Crystal; Space group; Theory; Calculated VBM–CBM gap [eV]
tetragonal NaAlSnTe4; I-4; GGA-PBEsol; 1.09